DFT results

r2SCAN+rVV10 gives a freestanding (001)-oriented HfO<sub>2</sub> thin film 6 cation layers thick, cut from the ferroelectric orthorhombic Pca2_1 phase (c as the polar axis, biaxial strain of +1.5%, OH⁻/H⁺ adsorbed on the positive/negative polar surfaces, 1 each per 27 Å²) (remark: not checked against measurements; rough, as the bare film leaves this phase) an E<sub>ads</sub> per charge pair put on the faces of the bare film by taking up H<sub>2</sub>O (negative if favourable) of -1.221 eV.
r2SCAN on r2SCAN+rVV10 geometries predicts that a freestanding (011)-oriented Hf<sub>0.5</sub>Zr<sub>0.5</sub>O<sub>2</sub> thin film 8 cation layers thick, cut from the ferroelectric orthorhombic Pca2_1 phase (P ∥ c, alternating Hf/Zr planes, 2 × (OH⁻ on the P+ face, H⁺ on the P− face) adsorbed per 37 Å²) (remark: not checked against measurements; includes the effect of the field from its faces' net charge; rough, as the bare film leaves this phase) has an E<sub>ads</sub> per charge pair put on the faces of the bare film by taking up H<sub>2</sub>O (negative if favourable) of -0.800 eV.